Calculated properties

According to DFT-PBEsol, the (0001) surface of rhombohedral elemental antimony (11.1 Å thick) (remark: doubtful) has a density of states within about 0.2 eV of the Fermi level of 0.088 states/eV per atom. At the DFT-PBEsol level, the (10$\bar{1}$0) surface of In$_2$BiTe$_3$ (P$\bar{3}$m1) (11.5 Å thick) (remark: doubtful) shows a density of states within about 0.2 eV of the Fermi level of 0.243 states/eV per atom. At the PBEsol+D3 level, CaBe$_2$Ge$_2$ (P4/nmm) shows a density of states within about 0.2 eV of the Fermi level of 0.140 states/eV per atom. According to revPBE, the (100) surface of Sr2LaTaAs4 (C2/m) (7.1 Å film) has a density of states within about 0.2 eV of the Fermi level of 0.555 states/eV per atom. At the DFT-PBEsol level, the (11-20) surface of RhCo (R-3m) (7.9 Å film) shows a density of states within about 0.2 eV of the Fermi level of 1.504 states/eV per atom, a spin polarisation near the Fermi level of -28.68 % and a largest spin moment on one atom of 1.975 μB. At the DFT-PBEsol level, HfZrTiN$_3$ (Imm2) shows a density of states within about 0.2 eV of the Fermi level of 0.379 states/eV per atom. At the SCC-DFTB (tight binding) level, metallic silver (Fm$\bar{3}$m) shows a density of states within about 0.2 eV of the Fermi level of 0.337 states/eV per atom and a mean Fermi velocity of 11.65 10⁵ m/s. According to DFT-PBE, D022 VNi$_3$ has a density of states within about 0.2 eV of the Fermi level of 0.663 states/eV per atom and a mean Fermi velocity of 2.731 10⁵ m/s.